First-principles data

| Formula | System | Method | Remark | Result |
|---|---|---|---|---|
| O at the (20-21)[1-210] symmetric tilt grain boundary in hcp Ru | one solute atom per 0.72 nm² | PBEsol | only its sign in r2SCAN was checked against measurements | Rice-Wang change in the work of separation per solute atom (negative if embrittling) (solute at its most stable site on either fracture surface) -3.08 eV |
| Zr at the Mo(001)/TiN(001) coincidence interface | area per solute 0.79 nm², supercell with 8:9 surface cells, rotation angle 45°, in-plane strains in TiN of -0.7% and -0.7% | PBEsol | the same calculation in r2SCAN missed its lab check; an idealized interface, with no sites tried inside the TiN | Rice-Wang change in the work of separation per solute atom (negative if embrittling) (solute on the TiN fracture surface) 4.45 eV |
| interstitial B at the tetragonal MoSi2(110)/Ti-terminated TiN(111) interface | area per solute 0.71 nm², supercell with 4:9 surface cells, rotation angle 0.1°, in-plane strains in TiN of 0.9% and 0.6% | PBEsol | the same calculation in r2SCAN missed its lab check; an idealized interface, with no sites tried inside the TiN; the conductor would break within itself first | Rice-Wang change in the work of separation per solute atom (negative if embrittling) (solute on the MoSi2 fracture surface) 0.15 eV |
| interstitial N at the (211) twin boundary in C11b MoSi2 | one solute atom per 0.85 nm² | PBEsol | not checked against measurements | Rice-Wang change in the work of separation per solute atom (negative if embrittling) (solute left where the cleavage finds it) -1.12 eV |